Calculated properties

When an atomically thin sheet of BiSb3S6 is calculated with LDA, the electron affinity χ is 5.4 eV.
We ran HSE06@PBE on an atomically thin sheet of Ga4N3Cl3 (remark: doubtful) and found that its electron affinity χ is 3.8 eV.
When an atomically thin sheet of InScSTe2 (+1% in-plane biaxial strain) is calculated with LDA (remark: doubtful), the electron affinity χ is 4.9 eV.
When a sheet of Mo2SSe3 (+0.8% biaxial strain in its plane) is calculated with PBEsol (remark: doubtful), the electron affinity χ is 4.2 eV.
When an atomically thin sheet of As3In2GaSe6Te3 is calculated with HSE06 (remark: doubtful), the electron affinity χ is 4.1 eV.
When an atomically thin sheet of GeSb2SeTe3 is calculated with RPBE (remark: doubtful), the electron affinity χ is 4.5 eV.
When a sheet of WMoTe4 (-0.8% biaxial strain in its plane) is calculated with PBE, the electron affinity χ is 3.6 eV.
When an atomically thin sheet of Bi2SeTe2 is calculated with LDA (remark: doubtful), the electron affinity χ is 4.9 eV.
We ran revPBE+D3(BJ) on an atomically thin sheet of cadmium iodide (CdI2) and found that its electron affinity χ is 3.7 eV.
When an atomically thin sheet of nickel iodide (NiI2) is calculated with r²SCAN, the electron affinity χ is 4.6 eV.
When an atomically thin sheet of aluminum nitride (AlN) is calculated with r2SCAN+rVV10, the electron affinity χ is 2.1 eV.
When an atomically thin sheet of InSbSTe2 is calculated with revPBE+D3(BJ) (remark: doubtful), the electron affinity χ is 4.1 eV.
We ran HSE06@PBE on an atomically thin sheet of In3Al2GaSe6 (uniaxial strain of +2.25% parallel to the shortest primitive vector, no Poisson relaxation) (remark: doubtful) and found that its electron affinity χ is 4.4 eV.
We ran r²SCAN on an atomically thin sheet of manganese(II) fluoride (MnF2) and found that its electron affinity χ is 3.1 eV.
We ran PBEsol on an atomically thin sheet of ordered W0.5Mo0.5Se2 (+1.2% in-plane biaxial strain) and found that its electron affinity χ is 3.8 eV.
We ran HSE06@PBE on an atomically thin sheet of tungsten ditelluride (WTe2) (+1.5% in-plane biaxial strain) (remark: doubtful: the step to a band edge, which was taken from another method's bands, may not hold here) and found that its electron affinity χ is 3.5 eV.